[HSE06] sapphire (Al2O3), complex formed by Al-site Zn and Al-site Zn, charge +1, spin 3/2, about C1 symmetry, nucleus: Zn with 6 O at 1.92 to 2.14 Å, part of the defect, 2.05 Å from the atom with the most spin (remark: the ground state is unsure; the isotropic part lacks core polarization): isotropic ⁶⁷Zn hyperfine coupling a = -37.3 MHz, axial ⁶⁷Zn hyperfine coupling b (A∥ = a + 2b) = 2.36 MHz
[HSE06] wurtzite ZnO (space group P63mc), Pd on Zn's site, charge -1, spin 1/2, about Cs symmetry, nucleus: Zn with 4 O at 1.95 to 1.98 Å, 2.96 Å from the atom with the most spin, mean of 2 alike (remark: the isotropic part lacks core polarization): isotropic ⁶⁷Zn hyperfine coupling a = -6.07 MHz, axial ⁶⁷Zn hyperfine coupling b (A∥ = a + 2b) = -0.59 MHz